Computed values

Crystal  Space group  System  Method  Remark  Result
UNiGa5  P4/mmm  neutral Ni_Ga center (12-fold site), 28 atoms per supercell  LDA  not the ground state  electronic density of states near the Fermi level (within about 0.4 eV) 1.079 states/eV per atom; spin polarisation of the electronic states near the Fermi level 27.00 %; maximum atom-resolved spin moment 0.695 μ_B
Hf3Nb4C2N5  P1  P substituting for N (site 3 of 5), 1 in 10  GGA-PBEsol  -  electronic density of states near the Fermi level (within about 0.4 eV) 0.324 states/eV per atom